Calculated properties

compound & symmetry & case & functional & remark & result \\
\hline
MgPd2Zn & P4/mmm, no. 123 & (110) facet, 8.3 Å film & DFT (PBEsol) & doubtful & N(E) within ~0.2 eV of E_F 0.353 states/eV per atom \\
Zr5Sn3C & P63/mcm, no. 193 & neutral Zr-site vacancy (17-fold site), 36-atom cell, from the pure elements & SOGGA11 & doubtful: it includes the strain energy of another functional's geometry & energy of formation 3.88 eV \\
SrLaIr & P3m1, no. 156 & Y substituting for La, 1 in 9 & DFT (PBEsol) & - & N(E) within ~0.4 eV of E_F 0.509 states/eV per atom \\
Pd4P & I41/a, no. 88 & - & MACE-MPA-0 (machine-learned potential) & - & volume 15.2 Å³/atom \\
CaSe2O5 & C2/c & (001) surface, 13.4 Å film & r2SCAN+D3(BJ) & - & valence band maximum below the vacuum level 6.76 eV \\
Ba5Bi3O & Fmmm & neutral Bi vacancy (site 3 of 3), 36-atom cell & DFT (PBEsol) & - & N(E) within ~0.4 eV of E_F 0.200 states/eV per atom \\
Mg3Y3Rh2Zn & P31m, no. 157 & neutral Mg-site vacancy, 27-atom cell & GAM & - & N(E) within ~0.4 eV of E_F 0.697 states/eV per atom \\
Sn2Si6C7Ge & Cm, no. 8 & B substituting for C (site 2 of 7), 1 in 14 & PET-MAD-S 1.6 (machine-learned potential) & - & substitution energy 0.72 eV \\